First-principles data

| Crystal | Space group | Case | Theory | Remark | Result | measured |
|---|---|---|---|---|---|---|
| Hf5Zr7N16 | Amm2 | - | HSE06 | - | average volume per atom 12.0 Å³ per atom | - |
| Ta₃As₂ | I4/mmm | - | r2SCAN+rVV10 | - | average volume per atom 17.6 Å³ per atom | - |
| LuPd₂Ag₂ | Cmmm | - | r2SCAN | - | density ρ 11.58 g/cm^3; E_compound − E_competing phases 6 meV per atom; cohesive energy per atom 4.25 eV/atom; N(EF) 0.16 per eV per atom | - |
| coesite (silicon(IV) oxide) | - | - | Boltzmann equation in r2SCAN | - | Wigner coherence term as a fraction of the total lattice thermal conductivity at 300 K (r2SCAN, Boltzmann transport) 6.70 %; ratio of the largest to the smallest principal lattice thermal conductivity at 300 K calculated with r2SCAN 1.7; minimum over directions of the r2SCAN lattice thermal conductivity (LTC) at 300 K 6.96 W/mK; mean relative phonon linewidth at 300 K (r2SCAN) 1.2 %; average κL at 300 K (BTE, r2SCAN) 9.04 W/mK | SiO2 (amorphous, fused silica): thermal conductivity = 1.4 W/(m K) (bulk) |
| Gd₂W₃O₁₂ (gadolinium tungstate) | P2₁3 | - | r2SCAN | - | frequency of the lowest-lying optical mode 31 cm^-1 | - |
| Mg₆GeAsN₂ | Fm3̄m | - | r2SCAN | the magnetic order is undecided | maximum local moment m_max 0.23 μB; net magnetization 0.06 T; magnitude of the spin polarisation of the Fermi-level density of states 67 %; E(lowest non-FM order) − E(FM) 2 meV per magnetic atom | - |
| GeWO₄ | P2₁3 | - | r2SCANh | - | formation energy -1.86 eV/atom | - |
| HgZn₂Sb₃ | P2₁/c | - | r2SCAN | - | shear modulus μ 24 GPa; tensile modulus 60 GPa | - |
| ScI₃ (scandium(III) iodide) | R3̄c | - | r2SCAN | - | total magnetic moment per atom 0.00 μB per atom | - |
| Mg₄RhPt | I422 | spin-orbit: if heavy | the Boltzmann equation for a metal (r2SCAN, scaled by Ziman's formula, with PBEsol's spin-orbit correction) | - | phonon contribution to the resistivity at 77 K from Ziman's formula with the r2SCAN functional and any spin-orbit coupling (SOC) correction 1.02 μΩ cm | - |
| ReN₃ | Pmmn | - | r2SCAN | - | formation energy 0.47 eV/atom | - |
| ZnSi₈S | R3m | temperature: 300 | HSE06 | - | lattice contribution to the thermal conductivity at 300 K, maximum over all directions (Boltzmann transport, HSE06) 24.73 W/mK; mean lattice contribution to the thermal conductivity at 300 K with all elements monoisotopic (Boltzmann equation, HSE06) 20.05 W/mK; relative contribution of four-phonon processes to the scattering of heat-carrying modes at 300 K, from the Boltzmann transport equation with HSE06 7.7 %; cutoff MFP giving half of the total lattice thermal conductivity at 300 K by the BTE with the HSE06 hybrid functional 44.3 nm; lattice thermal conductivity along the a axis at 300 K from the Boltzmann transport equation with HSE06 24.73 W/mK; lattice thermal conductivity along the b axis at 300 K from the Boltzmann transport equation with HSE06 24.73 W/mK | - |